Computed values

We ran rVV10 on PtZrS3Te [P3m1] and found that its isotropic shear modulus μ (Hill approximation) is 23.09 GPa, its E_Hill is 58.03 GPa, its c11 is 121.9 GPa, its c12 is 32.89 GPa, its c13 is 17.96 GPa and its c33 is 38.00 GPa.
When Sn2Ge4SiC [Fmm2] (+2.4% [001] uniaxial strain) is calculated with vdW-DF2, the theoretical band gap is 0.00 eV.
We ran GGA-PBEsol on HfZrB4 [Pmmm] (1 + 1 superlattice) and found that its average DOS within approximately ±0.4 eV of the Fermi level is 0.098 states/eV per atom, its ħω_p (directional average) is 4.598 eV and its orientation-averaged ρλ product is 22.09 10⁻¹⁶ Ω m².
When PdPtRuV [Pmmm] is calculated with GGA-PBEsol, the isotropic aggregate VS is 3.244 km s⁻¹ and the elastic Debye temperature θD is 448.4 K.
When CuCd4 [I4/mmm] (same cell size and shape as Au4Cu) is calculated with HSE, the average DOS within approximately ±0.2 eV of the Fermi level is 0.236 states/eV per atom.
We ran GGA-PBEsol on Ni4Nb [I4/m] and found that its lowest zone-center optical phonon frequency (negative if imaginary) is 184.5 1/cm.
We ran DD-r2SCANH on Li2Ga2S3Se [C2] (+4.5% shear strain between [001] and [010]) and found that its theoretical minimum direct energy gap is 4.643 eV.
When Bi4Pb2CdBe [I-4] is calculated with PET-OMat-S (machine-learned potential), the c44 is 16.14 GPa, the Hill-averaged Poisson ratio is 0.348, the speed of sound (longitudinal, polycrystalline) is 2.464 km s⁻¹, the isotropic aggregate VS is 1.189 km s⁻¹ and the elastic Debye temperature θD is 119.4 K.